Calculated properties

| formula | symmetry | system | functional | remark | result |
|---|---|---|---|---|---|
| orthorhombic barium bismuth manganese sulfide Ba<sub>2</sub>BiMnS<sub>5</sub> | Cmc2<sub>1</sub>, No. 36 | at 300 kelvin | r2SCAN+rVV10 | - | ω at 50% κ<sub>ph</sub> accumulation 33 1/cm; ω at 90% κ<sub>ph</sub> accumulation 95 1/cm |
| tetragonal barium zirconium molybdenum oxide Ba<sub>2</sub>ZrMoO<sub>6</sub> | I4/mmm, No. 139 | - | r2SCAN+U | - | per-axis rms displacement of Ba atoms from equilibrium at 298 K 0.079 angstrom; per-axis rms displacement of Zr atoms from equilibrium at 298 K 0.055 angstrom; per-axis rms displacement of Mo atoms from equilibrium at 298 K 0.051 angstrom; per-axis rms displacement of O atoms from equilibrium at 298 K 0.087 angstrom |
| hexagonal La<sub>2</sub>O<sub>3</sub> | P-3m1, No. 164 | - | DFT (r2SCAN) | - | strongest infrared line wavenumber 186 1/cm; IR intensity of the most intense mode 2049 km/mol; sum of IR intensities 4763 km/mol; highest polar LO phonon frequency 558 1/cm |
| γ-GaSe | - | hole transport | PBEsol on HSE06 bands with spin–orbit coupling | - | 300 K drift mobility 130 cm2/V·s; weighted mobility μ<sub>w</sub> at room temperature 62 cm2/V·s; diffusion coefficient D at room temperature 3.4 cm²/s; momentum relaxation time at room temperature 27 fs; acoustic-phonon resistivity share ρ<sub>ac</sub>/ρ to the nearest 5% 20; 300 K effective mass for conductivity calculations 0.38 mₑ |
| monoclinic strontium lanthanum tungsten oxide SrLa<sub>2</sub>WO<sub>7</sub> | P2<sub>1</sub>/c, No. 14 | n-type carriers | r2SCAN with spin–orbit coupling | The electrons are so heavy that they may hop rather than move in bands, which the calculation assumes | S (600 K, doping 1e+18 cm⁻³) -789 μV/K; S (600 K, doping 1e+19 cm⁻³) -590 μV/K; S (600 K, doping 1e+20 cm⁻³) -392 μV/K; S (600 K, doping 1e+21 cm⁻³) -197 μV/K |
| layered perovskite K<sub>2</sub>MnF<sub>4</sub> | - | - | r2SCAN+U | without LO-TO splitting | highest optical phonon frequency at Γ 436 1/cm |
| VSe | P63/mmc | at 600 K | DFT (r2SCAN) | - | lattice contribution to the thermal conductivity along a within one grain of size 100 nm 5.6 W/m-K; lattice thermal conductivity κ<sub>L</sub> of an individual 100 nm crystallite along the b axis 5.6 W/m-K; intragranular κ<sub>lat</sub> along the c axis (grain size 100 nm) 9.4 W/m-K |
| CuFeO(PO4) | Pnma | at 600 K | r2SCAN+U | - | heat-carrier mean free path (median) 15 nm; median speed of heat-carrying phonons 3.2 km s⁻¹; median relaxation time τ of the heat carriers 4.4 ps |